Computed values

crystal	space group	system	theory	remark	result
BaZrIr	P4/nmm	(100) surface, 14.0 Å film	r2SCAN	-	work function 2.68 eV
Y8AuGe5	I-4	-	HSE06	-	average DOS within approximately ±0.4 eV of the Fermi level 0.396 states/eV per atom
Cu2InSe2S	Cc	neutral S-on-Se antisite (next to 2 Cu and 2 In), 36-atom cell	HSE12	-	average DOS within approximately ±0.4 eV of the Fermi level 0.365 states/eV per atom
CsTlBr2	R-3m, rhombohedral	neutral Tl self-interstitial, 28-atom cell	r2SCAN	-	maximum atomic displacement in the host lattice 1.561 Å
PbMn2Br6	-	Cl-on-Br substitution (next to 3 Mn) in a sheet, 1 in 18	r2SCAN	-	total spin moment ms of the cell 30 μB; largest local magnetic moment (spin contribution) 4.622 μB
Zr3Pd4Sb4	I-42m	neutral Zr-on-Sb antisite (site 1 of 2), 33-atom cell, from the pure elements	SevenNet-0 (machine-learned potential)	-	E_f 2.50 eV
YScCu	-	thin film exposing the (110) face, about 12 Å thick (on the ordered crystal's own axes), with Pd for the outermost Cu	BLYP	-	average DOS within approximately ±0.2 eV of the Fermi level 1.273 states/eV per atom; largest local magnetic moment (spin contribution) 0.001 μB
TiTa2NbMo4	R-3m, rhombohedral	(11-20) surface, 4.5 Å film	HSE06	-	work function 4.61 eV
Ba2Ga3Al4Ge	P-4m2, tetragonal	Bi-on-Ge substitution, 1 in 4	HSE06	-	average DOS within approximately ±0.4 eV of the Fermi level 0.215 states/eV per atom
BaSrIr2Rh4In8	P2/m	-	PET-OMat-S (machine-learned potential)	-	bulk modulus B 67 GPa
CaBSi	P-6m2, hexagonal	C-on-B substitution, 12.5% C	PBEsol	-	average DOS within approximately ±0.4 eV of the Fermi level 0.327 states/eV per atom
CaScZn4	F-43m, cubic	-	HSE06	-	average DOS within approximately ±0.4 eV of the Fermi level 0.411 states/eV per atom
K2FeRuS6	R3m, rhombohedral	-	PET-OMat-S (machine-learned potential)	-	speed of sound (shear waves, polycrystal) 1.868 km s⁻¹; θD from elastic constants 217.9 K
BeZnHg3Te5	Pm, monoclinic	-	PET-OMAD-S (machine-learned potential)	-	atomic volume 30.6 Å³ per atom
ZnCd3Te4	P1, triclinic	-	optB88-vdW	doubtful: it includes the strain energy of another functional's geometry	mixing energy relative to ZnTe and CdTe in the I4/m structure 3.594 meV/atom
Co4Ga3Al	P4/mmm	(110) surface, 10.0 Å film	HISS	doubtful: it includes the strain energy of another functional's geometry	E_surf 2.06 J/m2
SrPt3Si2	P63/mmc, hexagonal	neutral Sr-site vacancy, 36-atom cell	PBEsol	doubtful	average DOS within approximately ±0.4 eV of the Fermi level 0.433 states/eV per atom
MgCd4S5	I-4m2, tetragonal	neutral S-site vacancy (site 2 of 3), 30-atom cell, from the pure elements	SevenNet-l3i5 (machine-learned potential)	-	E_f 2.82 eV
LaIrAuGa2	P4/nmm	(100) surface, 6.4 Å film	r2SCAN	-	average DOS within approximately ±0.2 eV of the Fermi level 0.543 states/eV per atom
Hf2Ti2CrN4	Cm, monoclinic	-	LDA	-	calculated band gap 0.00 eV
SrCa2PbTe4	P2/m	neutral H interstitial, 32-atom cell	r2SCAN	-	total spin moment ms of the cell 1 μB; largest local magnetic moment (spin contribution) 0.330 μB
Sr2Rh4AgSn3	P-4m2, tetragonal	neutral Rh-site vacancy (site 1 of 3), 30-atom cell	r2SCAN	-	average outward displacement of the defect's nearest neighbors -0.139 Å; maximum atomic displacement in the host lattice 0.163 Å
BaMnP2S8	P-3, trigonal	-	r²SCAN+rVV10	-	atomic volume 21.0 Å³ per atom
M'-LuTaO4	P2/c	Y substituting for Lu, 1 in 4	r2SCAN	-	substitution energy E_sub -0.22 eV
K2RbTlCd2Si2S8	P222, orthorhombic	-	mBJ	doubtful	CBM effective mass 0.60 m0
SnPtGe	F-43m, cubic	-	PET-MAD-S 1.6 (machine-learned potential)	-	arithmetic mean of the Voigt and Reuss shear moduli 20.27 GPa; Young's modulus (Voigt–Reuss–Hill average) 56.66 GPa; C11 131.2 GPa; C12 72.90 GPa; C44 15.84 GPa; Voigt-Reuss-Hill Poisson ratio ν_VRH 0.398
MgPb2Sn2S5	R3m, rhombohedral	-	MACE-MPA-0 (machine-learned potential)	without LO-TO splitting	maximum zone-center phonon frequency (no LO-TO splitting) 266 cm^-1
CeMnFeGe2	I-4m2, tetragonal	-	SCAN+rVV10	-	average DOS within approximately ±0.4 eV of the Fermi level 1.329 states/eV per atom; spin polarization near EF 37.28 %; largest local magnetic moment (spin contribution) 3.035 μB
AgCuAsO4	I-4, tetragonal	Pb-on-Ag substitution, 1 in 4	r²SCAN+rVV10	-	total spin moment ms of the cell 3 μB; largest local magnetic moment (spin contribution) 0.564 μB
VPd14Al	P4/mmm, tetragonal	neutral vanadium on the Pd site (site 4 of 5), 32-atom cell, from the pure elements	LDA	doubtful: it includes the strain energy of another functional's geometry	E_f -0.46 eV
Ce2Co3IrB4C2	C222, orthorhombic	-	PBEsol	-	heat of formation -0.52 eV/atom
RhCu2Al3	P4/mmm, tetragonal	-	PBEsol	-	atomic volume 13.0 Å³ per atom